Compound & Space group & Case & Theory & Remark & Result \\
\hline
trigonal Gd$_{2}$In$_{3}$Yb & P$\bar{3}$m1, No. 164 & - & AM05+U & 4f moments left out & net magnetic moment 2.44 μB/atom \\
Ba2SrAg & Pnma & (100) surface, 4.2 Å film & r2SCAN+SOC & doubtful: it includes the strain energy of another functional's geometry & surface energy 0.42 J/m2 \\
orthorhombic GeInLa$_{3}$ & Fmmm, No. 69 & - & r²SCAN & - & density of states within about 0.4 eV of the Fermi level 0.794 states/eV per atom \\
trigonal H$_{3}$Np & P$\bar{3}$m1, No. 164 & neutral Np vacancy, periodic cell with 48 atoms & r²SCAN & - & density of states within about 0.4 eV of the Fermi level 0.313 states/eV per atom; spin polarisation near the Fermi level -6.85 %; net spin moment of the cell 2.642 μB; largest spin moment on one atom 3.640 μB \\
In2Al3P2Sb3 & Cm & neutral In vacancy (next to 4 P), 30-atom cell & r²SCAN & - & mean outward shift of the defect site's first shell of neighbours -0.029 Å; largest shift of a host atom 0.223 Å \\
(110)-oriented tetragonal AgIr$_{2}$Mg$_{3}$ surface & P4/mmm, No. 123 & film thickness 11.2 Å & PET-OMat-S (machine-learned potential) & - & surface energy 1.32 J/m2 \\
A15 GeMo$_{3}$ & - & Co replacing Mo, substitution level 1/24 & r²SCAN & - & density of states within about 0.4 eV of the Fermi level 0.516 states/eV per atom; spin polarisation near the Fermi level -1.09 %; largest spin moment on one atom 1.733 μB \\
(100)-oriented orthorhombic AgPSe surface & Pnma, No. 62 & film thickness 18.4 Å & HISS+SOC & doubtful & calculated smallest direct gap 0.470 eV \\